When Ti8PdAg3 (P4/mmm) is calculated with r²SCAN, the ε_2 at 3 eV excluding the intraband (Drude) term is 12 and the ε_2 at 5 eV excluding the intraband (Drude) term is 6.2. When orthorhombic Mn₇C₃ (#62) is calculated with r²SCAN, the ε_2 at 3 eV excluding the intraband (Drude) term is 16 and the ε_2 at 5 eV excluding the intraband (Drude) term is 9.0. We ran r²SCAN on hexagonal Pt₄CaB (#191) and found that its 400–700 nm absorption cross section per volume of a sphere in water in the small-particle limit is 16 μm²/μm³ and its 700–1350 nm absorption cross section per volume of a sphere in water in the small-particle limit is 5.0 μm²/μm³. When RhO2 (P42/mnm) is calculated with r²SCAN, the Rh 4d contribution to N(E_F) in states per eV per Rh atom is 0.65 and the O 2p contribution to N(E_F) in states per eV per O atom is 0.32.